Computed values

Compound & Space group & Functional & Heat of formation [eV/atom] & expt. \\
\hline
LaCu$_2$ & P6/mmm & revTPSS & -0.1 & - \\
cubic Laves phase LuAl$_2$ & - & HSE06+D3 & -0.6 & - \\
NaLiHSiB$_3$O$_8$ & P2$_1$/c & r²SCANh & -2.5 & - \\
ZnSeO$_3$ & Pbca & r²SCANh & -1.2 & ZnSeO3 (phase not stated): formation enthalpy = -155.9 kcal/mol (298 K) \\
Cr$_2$(SO$_4$)$_3$ & R$\bar{3}$ & optB88-vdW & -1.6 & formation enthalpy = -3025 kJ/mol (298 K) \\
chernovite-(Y) (YAsO$_4$) & - & HSE06 & -2.5 & - \\
L12 HfRh$_3$ & - & OFR2 & -0.7 & - \\
Heusler LiPd2Ge & Fm-3m & revPBE & -0.6 & - \\
Pt$_2$Si & I4/mmm & r²SCANh & -0.8 & formation enthalpy = -213.4 kJ/mol \\
CoP & Pnma & BEEF-vdW & -0.5 & formation enthalpy = -125.6 kJ/mol (298 K, relative to white phosphorus) \\
K$_4$Ge(P$_2$S$_6$)$_2$ & C2/c & vdW-DF-cx & -0.7 & - \\
TlBiS$_2$ & R$\bar{3}$m & LAK & -0.5 & - \\
EuCd$_2$P$_2$ & P$\bar{3}$m1 & rVV10 & -0.6 & - \\
LiSrBO$_3$ & P2$_1$/c & revPBE & -2.5 & - \\
TiAu$_2$ & I4/mmm & r2SCAN & -0.5 & - \\
Sr2YNbO6 & P21/c & RPBE & -2.9 & - \\